At the r²SCAN+rVV10 level, PtTe4Ti2 (space group Cm, No. 8) shows a volumetric mass density of 7.52 g cm⁻³, a decomposition energy (negative if stable) of 128 meV/atom, a crystal binding energy relative to isolated atoms of 4.38 eV/atom and a density of states at the Fermi energy of 0.37 per eV per atom. According to DFT (r2SCAN), TiCoPd2 (space group P4/mmm) has a volumetric mass density of 9.65 g cm⁻³, a decomposition energy (negative if stable) of 40 meV/atom, a crystal binding energy relative to isolated atoms of 4.87 eV/atom and a density of states at the Fermi energy of 0.37 per eV per atom. According to DFT (r2SCAN), AlCrN5Sc3 (space group Cm, No. 8) has a volumetric mass density of 4.42 g cm⁻³, a decomposition energy (negative if stable) of 39 meV/atom, a crystal binding energy relative to isolated atoms of 6.09 eV/atom and a density of states at the Fermi energy of 0.04 per eV per atom. According to DFT (r2SCAN), IO9RuSr3 (space group R-3, No. 148) has a volumetric mass density of 5.37 g cm⁻³ and a crystal binding energy relative to isolated atoms of 4.62 eV/atom. At the r²SCAN+U level, Cu20Fe2O13 (space group R-3m, No. 166) shows a volumetric mass density of 6.05 g cm⁻³ and a decomposition energy (negative if stable) of 41 meV/atom. According to DFT (r2SCAN), V2NiCu (space group P42/mmc) has a volumetric mass density of 7.76 g cm⁻³, a decomposition energy (negative if stable) of 60 meV/atom, a crystal binding energy relative to isolated atoms of 4.55 eV/atom and a density of states at the Fermi energy of 0.68 per eV per atom. At the r²SCAN+rVV10 level, As2CrSnSr (space group R-3m, No. 166) shows a volumetric mass density of 5.38 g cm⁻³, a decomposition energy (negative if stable) of 51 meV/atom, a crystal binding energy relative to isolated atoms of 3.71 eV/atom and a density of states at the Fermi energy of 0.17 per eV per atom. According to DFT (r2SCAN), CoRuSiV (space group P4/nmm, No. 129) has a volumetric mass density of 8.22 g cm⁻³, a decomposition energy (negative if stable) of 17 meV/atom, a crystal binding energy relative to isolated atoms of 5.63 eV/atom and a density of states at the Fermi energy of 0.49 per eV per atom. According to r²SCAN+rVV10, BiS5Sb2 (space group C2, No. 5) has a volumetric mass density of 5.06 g cm⁻³, a decomposition energy (negative if stable) of 15 meV/atom and a crystal binding energy relative to isolated atoms of 3.27 eV/atom. At the DFT (r2SCAN) level, Ti3Al (trititanium aluminide) (space group P6_3/mmc, No. 194) shows a volumetric mass density of 4.28 g cm⁻³, a decomposition energy (negative if stable) of -41 meV/atom, a crystal binding energy relative to isolated atoms of 4.71 eV/atom and a density of states at the Fermi energy of 0.53 per eV per atom. Measurements on it find a density of 4.2 g/cm³. According to DFT (r2SCAN), FeSi3 (space group Cmmm) has a volumetric mass density of 4.37 g cm⁻³, a decomposition energy (negative if stable) of 193 meV/atom, a crystal binding energy relative to isolated atoms of 4.69 eV/atom and a density of states at the Fermi energy of 0.32 per eV per atom. According to DFT (r2SCAN), Co2PtTi (space group P4/mmm, No. 123) has a volumetric mass density of 11.61 g cm⁻³, a crystal binding energy relative to isolated atoms of 5.45 eV/atom and a density of states at the Fermi energy of 0.56 per eV per atom. At the DFT (r2SCAN) level, Ti2MoFe4Sn (space group P4/mmm) shows a volumetric mass density of 7.93 g cm⁻³, a decomposition energy (negative if stable) of 158 meV/atom, a crystal binding energy relative to isolated atoms of 4.64 eV/atom and a density of states at the Fermi energy of 0.73 per eV per atom. At the r²SCAN+rVV10 level, Cs12Pb5S4Sn3Ti (space group P1, No. 1) shows a volumetric mass density of 4.73 g cm⁻³, a decomposition energy (negative if stable) of 39 meV/atom and a crystal binding energy relative to isolated atoms of 2.90 eV/atom. According to DFT (r2SCAN), Cu3Ni (space group Cmmm, No. 65) has a volumetric mass density of 9.24 g cm⁻³, a decomposition energy (negative if stable) of 61 meV/atom, a crystal binding energy relative to isolated atoms of 4.02 eV/atom and a density of states at the Fermi energy of 0.45 per eV per atom. According to r²SCAN+rVV10, Cr3ScTe6 (space group P-31c, No. 163) has a volumetric mass density of 6.03 g cm⁻³, a decomposition energy (negative if stable) of 32 meV/atom, a crystal binding energy relative to isolated atoms of 3.72 eV/atom and a density of states at the Fermi energy of 0.14 per eV per atom. According to r²SCAN+U, FeLaMnO6Sr (space group R3, No. 146) has a volumetric mass density of 6.21 g cm⁻³ and a decomposition energy (negative if stable) of -18 meV/atom. At the r²SCAN+rVV10 level, Mg2MoSe6Sn (space group P1, No. 1) shows a volumetric mass density of 5.20 g cm⁻³, a decomposition energy (negative if stable) of 54 meV/atom, a crystal binding energy relative to isolated atoms of 3.83 eV/atom and a density of states at the Fermi energy of 0.02 per eV per atom. At the r²SCAN+rVV10 level, Cu5InTe4 (space group Cm, No. 8) shows a volumetric mass density of 6.82 g cm⁻³, a decomposition energy (negative if stable) of 57 meV/atom, a crystal binding energy relative to isolated atoms of 3.45 eV/atom and a density of states at the Fermi energy of 0.14 per eV per atom. According to rev-vdW-DF2, S6SbScSn2 (space group P1, No. 1) has a volumetric mass density of 4.21 g cm⁻³ and a decomposition energy (negative if stable) of 8 meV/atom. At the DFT (r2SCAN) level, Li3Y2Fe5Te10 (space group C2/m) shows a volumetric mass density of 5.82 g cm⁻³, a crystal binding energy relative to isolated atoms of 3.58 eV/atom and a density of states at the Fermi energy of 0.448 per eV per atom. According to r²SCAN+rVV10, BiTa2V (space group Cm, No. 8) has a volumetric mass density of 12.34 g cm⁻³, a decomposition energy (negative if stable) of 77 meV/atom, a crystal binding energy relative to isolated atoms of 6.02 eV/atom and a density of states at the Fermi energy of 0.87 per eV per atom. At the DFT (r2SCAN) level, GaHfN (space group Cccm, No. 66) (NSP calculation) shows a volumetric mass density of 10.03 g cm⁻³, a crystal binding energy relative to isolated atoms of 5.89 eV/atom and a density of states at the Fermi energy of 0.275 per eV per atom. At the r²SCAN+rVV10 level, Cu2HgO4Sn2 (space group P2/m, No. 10) shows a volumetric mass density of 6.50 g cm⁻³, a decomposition energy (negative if stable) of 567 meV/atom, a crystal binding energy relative to isolated atoms of 3.77 eV/atom and a density of states at the Fermi energy of 0.25 per eV per atom.